First-principles data

Crystal & Space group & Functional & Average volume per atom [Å3/atom] \\
\hline
Ba3Lu2O5F2 & No. 139 & r²SCAN & 17 \\